| Formula | Symmetry | System | Theory | Remark | Result |
|---|---|---|---|---|---|
| Ir3CuAl4 | P4/mmm, No. 123 | - | vdW-DF-C09 | - | DOS within ~0.4 eV of EF 0.219 states/eV per atom |
| BeCu2SiSe4 | Amm2 | - | GGA-PBEsol | doubtful: it relaxed to a cell whose proportions differ from the given one's by over 8% | DOS within ~0.4 eV of EF 0.195 states/eV per atom; ΔE vs. I-42m order 36.08 meV per atom |
| MnGa2Al6 | P-62c, No. 190 | - | r²SCAN | - | DOS within ~0.4 eV of EF 0.282 states/eV per atom |
| Ag2NiGeSe4 | I-4 | no spin | LDA | - | DOS within ~0.4 eV of EF 0.621 states/eV per atom |
| Sc2CrPd9 | P4/mmm, No. 123 | - | PBEsol+SOC | - | DOS within ~0.4 eV of EF 0.850 states/eV per atom; largest atomic spin magnetic moment 2.671 Bohr magnetons; magnitude of the largest atomic orbital magnetic moment 0.028 Bohr magnetons |
| Hf4CP | I41md, No. 109 | - | LDA | - | DOS within ~0.4 eV of EF 0.480 states/eV per atom |
| Ta4Se3S5 | Cm, No. 8 | ordered Cm structure with 58% unlike-atom pairs | rVV10 | - | DOS within ~0.4 eV of EF 0.483 states/eV per atom |
| LiTaO2 | P3m1, No. 156 | ordered P3m1 structure with 38% unlike-atom pairs | MVS | - | DOS within ~0.4 eV of EF 0.251 states/eV per atom |